Calculated properties

HSE predicts that Cs2RbBr3F6 (C2/m, monoclinic) has an electron effective mass of 0.97 m₀.

GGA-PBEsol gives ordered LiGa0.5Al0.5O2 (I-4, tetragonal) an electron effective mass of 0.44 m₀.

DFT-LDA predicts that KNaCdS2 (I-4m2, tetragonal) has a reciprocal of the direction-averaged inverse hole effective mass of 0.485 m₀, a modulus of rigidity (Hill average) of 8.94 GPa, a Young's modulus (Voigt–Reuss–Hill average) of 24.56 GPa, an elastic stiffness constant C11 of 68.07 GPa and an elastic stiffness constant C12 of 16.44 GPa.

GGA-PBEsol gives LaAl3 (Pm-3m, cubic) a λep of 0.430 and a mean free path le of conduction electrons at 300 K of 9.182 nm.